When CsRb2MgBr5 (Immm) is calculated with rVV10, the calculated widest gap near the Fermi level is 3.364 eV and the calculated gap between filled and empty levels is 3.364 eV. When a slab cut parallel to the (100) plane of Hf2IrSi2 (about 8 Å thick (on the ordered crystal's own axes), with Ni for the outermost Ir) is calculated with vdW-DF2, the work function is 4.44 eV. We ran r²SCAN+rVV10 on ZrMoS4 (P-3m1, #164) and found that its density of states within about 0.4 eV of the Fermi level is 0.227 states/eV per atom. When a 2D form of LuHCl (R-3m, #166) (1 layer) is calculated with r²SCAN+rVV10+SOC, the density of states within about 0.2 eV of the Fermi level is 0.133 states/eV per atom. When ZrSe (P6_3/mmc, #194) is calculated with r2SCAN meta-GGA, the volume is 20.0 Å³ per atom. When the Ta8Ir (110) surface (I4/mmm, #139) (6.8 Å film) is calculated with r2SCAN meta-GGA, the surface energy is 2.90 J/m². When an antimony-on-silicon substitution in β-K2SO4-type barium orthosilicate (1 in 4) is calculated with DFT (PBEsol), the substitution energy is 6.74 eV. When C substituting for N (site 3 of 6) in YSc2In3N6 (Pmm2) (1 in 12) is calculated with r2SCAN meta-GGA, the lattice constant a is 3.297 Å, the lattice constant b is 4.723 Å, the lattice constant c is 9.783 Å, the mean distance from the doped site to its 6 nearest neighbours is 2.330 Å and the change in volume per atom is 0.937 %. We ran HSE06 hybrid DFT on Nb2CuAl3 (P6_3/mmc, #194) and found that its bulk modulus is 161 GPa. When the Ti4NiZn (110) surface (P4/mmm, #123) (8.4 Å film) is calculated with WC, the work function is 3.47 eV. We ran HSE06 hybrid DFT on a neutral fluorine interstitial defect in ScSi2NbO8 (I-4, #82) (48-atom cell, from the pure elements) (remark: doubtful: it includes the strain energy of another functional's geometry) and found that its formation energy is 2.33 eV. We ran PET-OMat-S (machine-learned potential) on Ti5VRh6 (Immm) and found that its formation energy is -0.71 eV per atom. When a neutral carbon vacancy (next to 2 Ti and 4 V) in TiVC (I-4m2, #119) (30-atom cell) is calculated with r2SCAN meta-GGA (remark: doubtful: the average over energy may be far from the value at the Fermi level itself, and can even change the other way), the density of states within about 0.4 eV of the Fermi level is 0.640 states/eV per atom. We ran r2SCAN meta-GGA on the (001) surface of CdTe (Pmmn) (13.8 Å film) and found that its mean distance to the nearest neighbour is 2.778 Å, its distance between the film's outermost nuclei is 9.805 Å and its shortest distance between two atoms is 2.694 Å. When MnRh2Al (Fm-3m, #225) is calculated with DFT (PBEsol), the volume is 13.2 Å³ per atom. We ran WC on the (110) surface of CoCuAl2 (Fm-3m) (10.2 Å film) and found that its calculated band gap is 0.00 eV. We ran HSE06 hybrid DFT on ZrAuIn (F-43m, #216) and found that its median energy of the optical transitions is 2.519 eV. We ran HSE06 hybrid DFT on a neutral O vacancy (4-fold site) in BaMg2As2O8 (R-3) (52-atom cell, from the pure elements) (remark: doubtful: it includes the strain energy of another functional's geometry) and found that its formation energy is 2.29 eV. We ran PET-OMat-S (machine-learned potential) on the neutral palladium self-interstitial in SrPd3Au2 (P6/mmm, #191) (36-atom cell, from the pure elements) and found that its formation energy is 0.57 eV. When a 2D form of V2Te3 (C2/m, #12) (1 layer) is calculated with BEEF-vdW, the work function is 4.81 eV. When a neutral bismuth vacancy in BaCaBiBr (R-3m, #166) (32-atom cell) is calculated with HSE06 hybrid DFT (remark: doubtful), the calculated widest gap near the Fermi level is 0.765 eV. When the Ti2FeAl3 (10-10) surface (P6_3/mmc, #194) (13.1 Å film) is calculated with DFT (PBEsol), the net magnetic moment is 0.09 μB per atom. When TaMo (P4mm) is calculated with DFT (PBEsol), the density of states within about 0.2 eV of the Fermi level is 0.659 states/eV per atom. When the Hf2Ti4In2C (101) surface (I4/mmm, #139) (4.9 Å film) is calculated with DFT (PBEsol) (remark: doubtful: the reference from which the result counts may be unsound), the surface energy is 1.79 J/m². We ran r2SCAN meta-GGA on a neutral Au-on-Cu antisite (next to 1 Au, 1 Cu and 6 Sn) in AuCu3Sn2Bi2 (P3m1) (32-atom cell) and found that its density of states within about 0.4 eV of the Fermi level is 0.399 states/eV per atom. We ran DFT (PBEsol) on Hf substituting for Sc in Sc2PdAu (P4/mmm) (1 in 16) and found that its density of states within about 0.4 eV of the Fermi level is 0.800 states/eV per atom. We ran r2SCAN meta-GGA on a neutral hydrogen vacancy in defect wurtzite HC2N3 (48-atom cell, from the pure elements) and found that its formation energy is 2.25 eV. We ran PET-OMAD-S (machine-learned potential) on YAgCu (I4mm) (remark: without LO-TO splitting) and found that its highest zone-center phonon frequency is 192 cm⁻¹. We ran HSE06 hybrid DFT on a neutral potassium vacancy in KNa2NiO2 (I4/mmm, #139) (30-atom cell) and found that its density of states within about 0.4 eV of the Fermi level is 0.029 states/eV per atom, its spin polarisation near the Fermi level is -99.32 %, its net spin moment of the cell is 6 μB and its largest spin moment on one atom is 1.448 μB. We ran r2SCAN meta-GGA on the Ba2Ir2BGe2 (010) surface (C2/m, #12) (4.3 Å film) (remark: doubtful) and found that its density of states within about 0.2 eV of the Fermi level is 0.301 states/eV per atom. When ZrCo2As2 (P4/nmm, #129) is calculated with MS0, the density of states within about 0.2 eV of the Fermi level is 0.334 states/eV per atom, the spin polarisation near the Fermi level is 19.17 % and the largest spin moment on one atom is 0.829 μB. When MoW2ZrS6Te2 (Imm2, #44) is calculated with HSE06+D3(BJ) (remark: doubtful: it includes the strain energy of another functional's geometry), the formation energy is -0.87 eV per atom.